Computed values

compound  space group  method  remark  alloy formation enthalpy from the Pmmm parent compounds Pb$_{2}$TeSe and Pb$_{2}$TeS [meV atom⁻¹]
Pb6Te3SeS2  Pmmm  DFT-r2SCAN  doubtful: the cell and its end members may not have kept one structure  7.17